Simulation summary

With PBE0-D3(BJ)//ωB97X-D3(BJ), we obtain for the gas-phase dissociative ionization e⁻ + SnMe(CF3) → Sn(CF3)⁺ + CH3 + 2 e⁻ (remark: not checked against measurements) a thermochemical threshold energy at 0 K of 10.07 eV.
Calculations on single Zn atom on freestanding 1H-WS2 monolayer with an S divacancy formed by removing the top and bottom S atoms of one column with rev-vdW-DF2 on r²SCAN+rVV10 geometries (remark: the same calculation in r2SCAN+rVV10 missed its lab check) yield a binding energy (at its deepest site, against the free atom, positive if bound) of 0.20 eV, an energy relative to the free atom (at the transition state for passing through) of 3.70 eV, an energy relative to an adatom on the pristine sheet (at its deepest site) of -0.06 eV and an energy relative to an adatom on the pristine sheet (at the transition state for passing through) of 3.84 eV.
Calculations on CH3 on Si-terminated MnP-type RhSi(011), axes b < a < c with rev-vdW-DF2 (remark: this method missed its lab check) yield an adsorption energy (negative if bound) of -2.63 eV and a formation energy (against CH4(g) and H2(g)) of -0.17 eV.
With ωB97M-V//ωB97X-D3(BJ), we obtain for gaseous RuF(CO)4 (name: tetracarbonylfluororuthenium) a Ru 4d share of the orbital emptied by vertical ionization of 45 %, a C 2p share of the orbital emptied by vertical ionization of 20 %, a C 2s share of the orbital emptied by vertical ionization of 14 %, a O 2p share of the orbital emptied by vertical ionization of 9 %, a F 2p share of the orbital emptied by vertical ionization of 5 % and a share of the orbital emptied by vertical ionization that lies outside the free atoms' occupied shells of 5 %.
With HSE06-D3(BJ)//r²SCAN+rVV10, we obtain for the reaction O-H* + Mo(PhEt)2 → O-Mo(PhEt)(PhEt·H)* (Mo(PhEt)2 = bis(ethylbenzene)molybdenum) at a full inhibitor layer of acetic acid (bound by AcOH + OH* → C2H3O2* + H2O; 3.4 per nm²), less one molecule per cell, on amorphous SiO2 with 4.1×10¹⁴ OH/cm² (surface cell area 1.45 nm²) (remark: not checked against measurements; a structure isn't fully relaxed; an unconfirmed saddle; one patch of a glass that a learned potential made; the slab has a lower form) an activation barrier (from the adsorbed state) of 2.35 eV.
With DFT-r2SCAN, we obtain for an In atom (neighbours O at 2.12, 2.12, 2.14, 2.16, 2.29 and 2.36 Å; nearest metal Ga at 3.05 Å; 3.98 Å from the defect) at an O vacancy (charge +2; the missing O was bonded to 2 In and 2 Ga; nearest metals In at 2.2 Å, Ga at 2.4 Å, In at 2.5 Å, Ga at 2.6 Å and Ga at 3.4 Å) in amorphous indium-gallium oxide (3:1 In:Ga) (remark: such values missed their lab check, which had only other elements; a learned potential made the glass; includes a lasting rearrangement of the glass) a quadrupole coupling C_Q of ¹¹⁵In of -164 MHz and a field-gradient asymmetry η of 0.88.
With r²SCAN ΔSCF on r²SCAN+rVV10 geometries, we obtain for a C atom (bonded to 3 H and C; one of 3 alike) of intact adsorbed GaEt3 on adsorbate-free Cu (111) facet (adsorbate coverage of 1.14 per nm²) (remark: its lab check passed, but had no case like this) a core-level C 1s binding energy (from the Fermi level, calibrated to one measured line) of 283.96 eV.
With r²SCAN+rVV10, we obtain for the etch reaction NiCl2(s) + SMe2(g) → NiCl2(SMe2)(g) of bulk NiCl2 (R-3m) an overall reaction energy per atom removed of 1.34 eV.
With HSE06 ΔSCF on r²SCAN geometries, we obtain for F_{O}-N_{O} in monoclinic HfO2 (charge 0, on the O site with 3 Hf at 2.04 to 2.14 Å and the O site with 4 Hf at 2.14 to 2.25 Å, atom: Hf with 5 O at 2.05 to 2.23 Å, 1 N at 2.11 Å and 1 F at 2.31 Å, 2.1 Å from the defect) (remark: such values missed their lab check, which had only other elements; the frozen core may make Hf's shifts 10 to 20% too large) a core-level Hf 4f binding-energy shift (relative to the perfect crystal) of -0.22 eV.
Calculations on 3L MoS2 (AbA BaB AbA) (stacking listed bottom to top, anions in uppercase) with optB86b-vdW (remark: not checked against measurements) yield a mean electrostatic potential at layer 2's atoms minus layer 1's (from the bottom) of 7.6 mV and a mean electrostatic potential at layer 3's atoms minus layer 2's (from the bottom) of -7.6 mV.
With RPBE, we obtain for interfacial B at coincident Ir(111)/Ti(0001) (area per solute 1.02 nm², surface cell ratio 16:13, relative rotation 13.9°, residual Ti strain 2.7% / 2.7%) (remark: not checked against measurements; an idealized interface, with no sites tried inside the Ti; the interface's composition is only metastable) a segregation energy from an interstitial site in bulk Ir (negative if bound) (most stable site) of -1.19 eV.
With r²SCAN+rVV10, we obtain for wurtzite AlN with B on 4.17% of the cation sites ((0001) film at +3% biaxial strain, one quasi-random Al46B2N48 cell) a mean Bader charge of Al of 2.50 e, a mean Bader charge of B of 2.15 e and a mean Bader charge of N of -2.48 e.
With scalar-relativistic PBE0, we obtain for the helium–nitrogen neutral-atom pair in isolation (lowest-energy state found, with respect to the isolated atoms) (remark: not checked against measurements) an interaction energy (0.6 Å apart) of 21.46 eV, an interaction energy (0.7 Å apart) of 12.03 eV, an interaction energy (0.8 Å apart) of 7.505 eV, an interaction energy (0.9 Å apart) of 5.328 eV, an interaction energy (1 Å apart) of 4.254 eV and an interaction energy (1.1 Å apart) of 3.695 eV.
Calculations on a surface Ru atom (bonded to 6 Al and 4 Ru, and to N of the adsorbate; 0.3 Å above the adsorbate-free surface's top heavy atom; one of 2 alike) beside intact adsorbed Ti(NMe2)4 on bare RuAl(110) (coverage 1.00 per nm²) with r²SCAN ΔSCF on r²SCAN+rVV10 geometries (remark: its lab check passed, but had no case like this) yield a core-level Ru 3d5/2 binding-energy shift (relative to the substrate's own line) of 0.34 eV, an initial-state part of the Ru 3d5/2 shift (relative to the substrate's own line) of 0.41 eV and a final-state (screening) part of the Ru 3d5/2 shift (relative to the substrate's own line) of -0.07 eV.
Calculations on the band of the rock of CH3 bonded to Si (mixed with the antisymmetric Si-C stretch of CH3 bonded to Si; the 2nd highest in wavenumber of 3 such; 2 modes per cell) at the reacting site after the step N-H* + SiMe3Cl → N-SiMe3* + HCl on β-Si3N4(0001) with 6.0 NH2/nm² and 6.0 NH/nm² (1.5 nm² surface cell) with r²SCAN+rVV10 (remark: the product may have lower forms) yield a share of the named motion in the band of 62 %.
With RPA+rSE@PBEsol//r²SCAN+rVV10, we obtain for SiH4 on Ge(100)-(2×1) with each dimer atom capped by a single H (undissociated, 0.78 molecules/nm²) (remark: not checked against measurements) an adsorption energy (negative if bound) of -0.23 eV.
Calculations on Mo (#229) (under [100] uniaxial compressive stress) with DFT-r2SCAN yield a strain energy (at 10.5% compressive strain) of 248.3 meV/atom and a strain energy (at 12% compressive strain) of 314.3 meV/atom.
With r²SCAN ΔSCF on r²SCAN+rVV10 geometries, we obtain for a C atom (bonded to 3 H, and to Rh of the surface) of intact adsorbed AlMe2Cl on adsorbate-free Rh (111) facet (adsorbate coverage of 1.01 per nm²) (remark: not checked against measurements; partly dissociated, with a bond stretched by over 18%; at best metastable, as a reacted form is lower) a core-level C 1s binding-energy shift (relative to C bonded to 3 H and Al in gaseous AlMe2Cl, after adding the adsorbate-free surface's work function) of -1.21 eV, an initial-state part of the C 1s shift (relative to C bonded to 3 H and Al in gaseous AlMe2Cl, after adding the adsorbate-free surface's work function) of 1.95 eV and a final-state (screening) part of the C 1s shift (relative to C bonded to 3 H and Al in gaseous AlMe2Cl, after adding the adsorbate-free surface's work function) of -3.16 eV.
Calculations on the etch step *ReO + *O → ReO2(g) (the Re is an adatom, and takes O from the terrace) on Re(0001) with 8.6×10¹⁴ cm⁻² O adsorbed on the terrace (1.05 nm² supercell) with RPBE//r²SCAN+rVV10 (remark: not checked against measurements; a structure isn't fully relaxed; the open-shell product is less sure) yield a desorption energy of the gaseous product of 3.29 eV.
With ωB97M-V/SMD//B3LYP-D4, we obtain for the second transition state in the aqueous cleavage of the Si-O bond of SiF3-OSi(CH3)3 (a cluster model of a silylated oxide or low-k film) by water (3 further explicit waters, in pure water, associative path; at this point: Si-O breaks and H transfer) a Si-O Wiberg bond order (bond to the leaving group) of 0.67, an intrinsic atomic orbital charge on the central Si of 1.99 e and an intrinsic atomic orbital charge on the leaving O of -1.00 e.
With LAK on r²SCAN geometries, we obtain for a Zn atom (bonded to 4 O; 3.20 Å from the defect) at an O vacancy (charge +2; the missing O was bonded to 1 In and 3 Zn; nearest metals In at 2.0 Å, Zn at 2.4 Å, Zn at 2.4 Å, Zn at 2.5 Å and Zn at 3.1 Å) in amorphous In-Ga-Zn-O (In:Ga:Zn = 1:1:4) (remark: such values missed their lab check; a learned potential made the glass) a quadrupole coupling C_Q of ⁶⁷Zn of 32.4 MHz.
With r²SCAN+rVV10, we obtain for one Ne atom in hydrogenated amorphous carbon with 36 atomic percent hydrogen (simulated as C96H54) (TS geometry at one supercell's bottleneck, centred 1.89 Å from the nearest atom of the empty host, with a closest Ne–H contact of 1.99 Å) (remark: the glass is a bond-switching model) a harmonic wavenumber of the guest with the glass held still (highest mode) of 270 cm-1 and a harmonic wavenumber of the guest with the glass held still (2nd highest mode) of 190 cm-1.
Calculations on gas-phase AsCl2Br fragmenting into AsClBr and atomic chlorine with PBE0-D3(BJ)//ωB97X-D3(BJ) (remark: not checked against measurements) yield a bond dissociation energy at 0 K of 3.13 eV.
Calculations on SiCl3N(C(CH3)(NCH3))(CH3) adsorbed on Co/Si-terminated CoSi(100) with detailed balance with unit sticking on rev-vdW-DF2 (remark: this method missed its lab check on binding energies; a lower, chelated state may have been missed) yield a log10 of the desorption rate constant in s⁻¹ (200 °C) of 6.7, a log10 of the desorption rate constant in s⁻¹ (300 °C) of 8.9 and a log10 of the desorption rate constant in s⁻¹ (400 °C) of 10.5.
With ωB97M-V//ωB97X-D3(BJ), we obtain for the gas-phase dissociation BaMe2⁺ → BaMe⁺ + CH3 (remark: not checked against measurements) a dissociation energy at 0 K of 0.40 eV.
Calculations on Si on N's site in wurtzite GaN (P63mc) (charge -1, C3v symmetry, atom: the defect's Si, with 4 Ga as neighbours) with DFT-r2SCAN yield an on-site force constant (stiffest axis, with all other atoms held) of 23.9 eV/Å², an on-site force constant (middle axis, with all other atoms held) of 23.1 eV/Å² and an on-site force constant (softest axis, with all other atoms held) of 22.7 eV/Å².
With HSE06 on r²SCAN+rVV10 geometries, we obtain for polar orthorhombic (Pca21) HfO2 with Sc on 3.12% of the cation sites and Nb on 3.12% of the cation sites (stress-free, one quasi-random Hf30ScNbO64 cell, uniform polarization reversal through the tetragonal structure) (remark: not checked against measurements) a switching barrier of 73.5 meV per formula unit.
With PBE0-D3(BJ)//ωB97X-D3(BJ), we obtain for gas-phase SnF(OH)3 fragmentation yielding SnF(OH)2 and OH (remark: not checked against measurements) a bond dissociation energy at 0 K of 3.54 eV.
With HSE06 on r²SCAN geometries, we obtain for an In atom (bonded to 5 O; 3.35 Å from the defect) at an O vacancy holding one H (charge -1; as H on metal; the missing O was bonded to 3 In and 1 Zn; nearest metals In at 1.7 Å, Zn at 2.1 Å, In at 2.5 Å, In at 2.6 Å and In at 3.4 Å) in amorphous In-Ga-Zn oxide (In:Ga:Zn = 5:1:3) (remark: such values missed their lab check, which had only other elements; a learned potential made the glass; it may ionize in a larger cell; metals trap two of the electrons, and in HSE06 such forms are almost never as stable as charge +1) a quadrupole coupling C_Q of ¹¹⁵In of -136 MHz.
Calculations on the asymmetric 41.0° grain boundary (1 -11 7)/(3 -3 1) (Σ57) in fcc Ir with PBEsol + spin-orbit coupling + Landauer transport (remark: the same calculation in r2SCAN missed its lab check) yield a specific resistance of 0.653 fΩ m², a mean electron reflection probability (incident from the (1 -11 7) grain) of 56.2 %, a mean electron reflection probability (incident from the (3 -3 1) grain) of 55.1 % and a Landauer conductance per area of 0.8522 ×10¹⁵ S/m².
Calculations on the (0001) intrinsic stacking fault with ...ABABCACA... stacking in InN (#186) (p-type, carrier concentration 10×10²⁰ cm⁻³) with LDA on r²SCAN geometries (remark: not checked against measurements) yield a fault energy of 66.8 mJ/m².
Calculations on C_{i} in Nb (#229) (lowest-energy site, C coordinated by 6 Nb) with DFT-r2SCAN yield a vibrational energy ħω of C in the fixed host (lowest of three modes) of 63 meV, a vibrational energy ħω of C in the fixed host (middle of three modes) of 63 meV and a vibrational energy ħω of C in the fixed host (highest of three modes) of 91 meV.